We ran r2SCAN+U with the gap of HSE06, with independent particles on monoclinic SrNi4O8 [C2/m, No. 12] (gap: HSE06, wavelength: 328, period: 90, width: 27, height: 135) and found that its 328 nm refractive index (RI) of the film is 3.43 and its imaginary part of the film's refractive index at 328 nm is 0.62.